DFT results

At the r2SCAN meta-GGA level, Pb₂₆CrSe₂₇ (space group No. 139) shows a modulus of rigidity of 28 GPa and an E of 71 GPa.
According to r2SCAN+rVV10, the (10-17) surface of GeS2 (space group R-3m) has a specific surface energy of 0.2 J/m2.
According to r2SCAN meta-GGA, Mg₉In₂O₁₂ (space group No. 12) has an average volume per atom of 10 Å3/atom.
At the the study of a defect (r2SCAN+rVV10, against HSE06's band edges) level, interstitial H in Cu3Be2Ga3Te8 (space group P-4) shows a defect formation energy (DFE) with EF at the center of the band gap, under defect-favoring growth conditions of 1.70 eV.
At the r2SCAN meta-GGA level, Mn3Nb8O16 (space group Cm) shows a modulus of rigidity of 59 GPa and an E of 155 GPa.
At the r2SCAN meta-GGA level, the (0001) surface of δ-tungsten mononitride (space group No. 187) shows an E_vac − EF of 6.0 eV. In experiments on WN (phase not stated), the work function is 5 eV (capacitor top electrode material).
At the r2SCAN+rVV10 level, Cs₂Mg₂CdS₄ (space group No. 72) shows a formation energy per atom of -1.5 eV atom⁻¹.
According to r2SCAN+U, CaMnF₄ (space group No. 123) has a ρ of 3.80 g/cm3 and a formation energy ΔEcp relative to the most competing phases of 27 meV atom⁻¹.
At the r2SCAN meta-GGA level, Ti₄CuAu₃ (space group No. 51) shows a total magnetic moment per atom of 0.0 Bohr magnetons per atom.
According to r2SCAN meta-GGA, Cs₂BaSiO₄ (space group No. 64) has an average volume per atom of 21 Å3/atom.
At the r2SCAN meta-GGA level, the (001) surface of WIr (space group No. 51) shows an Ead (intact H₂O, r2SCAN) of -0.95 eV.
According to r2SCAN meta-GGA, the (001) surface of Co₉PtAl₅Te₂ (space group No. 107) has an E_ads(F) from r2SCAN of 0.79 eV.
At the r2SCAN meta-GGA level, KSr₅Mn₆O₁₈ (space group No. 193) shows a formation energy per atom of -2.5 eV atom⁻¹.
At the r2SCAN meta-GGA level, Dy₃Al₅O₁₂ garnet shows a modulus of rigidity of 115 GPa and an E of 287 GPa.
At the r2SCAN meta-GGA level, Ta2W6CoAl (space group Pmma) shows a modulus of rigidity of 121 GPa and an E of 314 GPa.
According to r2SCAN meta-GGA, NaGdGe38Te8Se32 (space group P1) has a ρ of 5.26 g/cm3, a formation energy ΔEcp relative to the most competing phases of 82 meV atom⁻¹ and an E_coh of 3.35 eV atom⁻¹.
At the r2SCAN meta-GGA level, antiperovskite Ca3SnO (space group Pm-3m) shows a ρ of 3.79 g/cm3 and an E_coh of 4.28 eV atom⁻¹.
According to HSE06 hybrid DFT, Sn₂O₃ (ditin trioxide) (space group No. 45) has a computed minimum direct energy gap of 2.53 eV and a computed fundamental gap including spin–orbit effects of 2.29 eV.
According to r2SCAN meta-GGA, RbTa₈C₄Se₈ (space group No. 156) has an average volume per atom of 21 Å3/atom.
According to HSE06 hybrid DFT, MgSiB3 (space group P-3m1) has a computed VBM–CBM gap of 2.1 eV.
According to r2SCAN meta-GGA, Na₄B₃C₂₁ (space group No. 38) has a min. plasma freq. over all directions of 0.04 eV, a maximum directional plasma frequency ωp,max of 3.59 eV, an ωp,a of 0.04 eV, a plasma frequency along the b axis of 3.59 eV, a c-axis plasma energy ħω_p of 3.53 eV and a root-mean-square band velocity at EF of 6.26 10⁵ m/s.
At the r2SCANh level, inverse spinel magnesium gallium oxide (space group No. 91) shows a computed VBM–CBM gap of 4.7 eV.
At the r2SCAN meta-GGA level, Sc₄GeP₃ (space group No. 221) shows a modulus of rigidity of 54 GPa and an E of 136 GPa.
At the r2SCAN meta-GGA level, BiRuS (space group No. 14) shows a total magnetic moment per atom of 0.0 Bohr magnetons per atom.